Calculated properties

| compound | method | remark | breaking Ta-O bond distance at the TS [angstrom] | net Bader charge on the adsorbate in the activated complex [e] | zero-point energy contribution to the forward activation barrier [eV] |
|---|---|---|---|---|---|
| scission of chemisorbed Ta(CH₃O) into adsorbed Ta and adsorbed CH₃O on Si-terminated TaSi₂(10-12) | rev-vdW-DF2 | the saddle has no imaginary mode on a rigid slab; the barrier may be too low, as DFT didn't follow the whole path | 3.11 | -0.35 | -0.01 |